Calculated properties

| Formula | Symmetry | System | Method | Remark | ⁹¹Zr hyperfine interaction tensor eigenvalue closest to zero [MHz] | Zirconium-91 principal hyperfine coupling (intermediate in magnitude) [MHz] | ⁹¹Zr hyperfine interaction tensor eigenvalue of greatest magnitude [MHz] |
|---|---|---|---|---|---|---|---|
| monoclinic ZrO2 | No. 14 | F-N pair (FO–NO), charge +1, spin 1/2, on the O site with 3 Zr at a mean 2.09 Å and the O site with 3 Zr at a mean 2.09 Å, about C1 symmetry, nucleus: Zr with 5 O at 2.05 to 2.22 Å, 1 N at 2.13 Å and 1 F at 2.35 Å, 2.13 Å from the atom with the most spin | DFT-HSE06 | this charge is never the stable one; the isotropic part is numerically unsure by about 3 MHz; the isotropic part lacks core polarization | 13.1 | 15.0 | 16.1 |
| ordered Hf0.5Zr0.5O2 | No. 7 | La-Y pair (LaZr–YZr), polar orthorhombic phase, Hf and Zr in alternate (001) planes, charge -1, spin 1/2, about C1 symmetry, nucleus: Zr with 7 O at 2.05 to 2.21 Å, 3.11 Å from the atom with the most spin | DFT-HSE06 | this charge is never the stable one; the isotropic part is numerically unsure by about 3 MHz; the isotropic part lacks core polarization | 4.25 | 4.39 | 4.81 |